Calculations on Sr$_3$Ni$_3$Ga$_4$ (space group R3m) with r²SCAN yield a real relative permittivity (n² − k²) at 633 nm of -3.7 and an imaginary part of the relative permittivity at 633 nm of 15.

With HSE, we obtain for CaNi2(PO4)2 (space group R-3) a maximum absolute local magnetic moment on Ni (atomic-sphere integration) of 1.73 μB.

With r²SCAN, we obtain for Ca4CuAuN2 (space group Amm2) (remark: metallic, and in good metals electrons carry most of the heat) a ratio of bulk modulus to shear modulus of 1.73, a longitudinal elastic wave velocity (v$_l$) of 4.71 km/s, a shear sound velocity of 2.69 km/s, a mean sound velocity v$_m$ of 2.99 km/s, a Debye temperature of 331 K and a κ$_L$,min of 0.78 W m⁻¹ K⁻¹.

With r²SCAN, we obtain for Y$_4$NiPd (space group C2/c) a main component V$_{zz}$ of the EFG tensor at Ni of 5.13 ×10²¹ V/m², an electric field gradient asymmetry η at the nickel nucleus of 0.88, a magnitude of C$_Q$(Ni) of 20.1 MHz, a highest nuclear quadrupole resonance frequency of nickel of 11.3 MHz, a main component V$_{zz}$ of the EFG tensor at Pd of 5.79 ×10²¹ V/m² and an electric field gradient asymmetry η at the palladium nucleus of 0.47.